Simulation summary

According to LDA on r2SCAN+rVV10 geometries, a vacuum-separated HfO2 (-111) slab containing 6 cation layers and constructed from the monoclinic structure (space group P21/c) (bare, doped with 2 Dy for Hf and 1 O vacancy per 44 Å² cell, dopants in the outermost cation layer) (remark: the same calculation in r2SCAN+rVV10 missed its lab check) has a segregation energy from the film's middle (negative if favorable) of -1.131 eV per Dy.